DFT results

| Compound | Symmetry | System | Theory | Remark | net magnetization [μB per atom] |
|---|---|---|---|---|---|
| trigonal V2MoBaO8 | P-3m1 | - | AM05 | - | 0.14 |
| trigonal Pt2ZrVS8 | P3m1 | at a pressure of 1.5 GPa | HSE06+D3(BJ) | - | 0.09 |
| monoclinic Ni3Pd2PtMnFe | Pm | - | PBEsol | - | 1.17 |
| cubic SnCoAu2 | F-43m | - | optB88-vdW+SOC | - | 0.27 |
| cubic FeMn2Si | F-43m | - | OFR2 | doubtful | 0.50 |
| orthorhombic Ni3PdCo | Imm2 | uniaxial strain ∥ [001]: +1.2% | PBEsol | - | 0.80 |
| monoclinic BiMn2Na3O6 | C2 | ε_biax = +2.25% in the (001) plane | HSE06 | - | 0.00 |
| TiW2CuCo8 | P3m1 | - | PBEsol | - | 0.25 |
| rhombohedral NiZnO2 | R3m | uudd state | WC | - | 0.00 |
| trigonal MnSe | P-3m1 | under biaxial strain of +2% in the (0001) plane, other dimensions fixed | r2SCAN | - | 0.00 |
| Co3AuN | P-4m2 | - | vdW-DF-C09 | not the ground state | 0.00 |
| URh2Si2 | Fmmm | +2.25% biaxial strain in the (110) plane, other dimensions held | HSE06 | - | 0.00 |
| monoclinic Pd7V3 | C2/m | alternating spin-up and spin-down (010) planes | LDA | - | 0.00 |
| tetragonal PtCr2WC | P4/mmm | ε_biax = -0.5% in the (001) plane | AM05 | - | 0.00 |
| MnNi2Al3 | P4/mmm | - | TASK | - | 0.00 |
| tetragonal Au7Co | I4/mmm | - | HSE12s | - | 0.00 |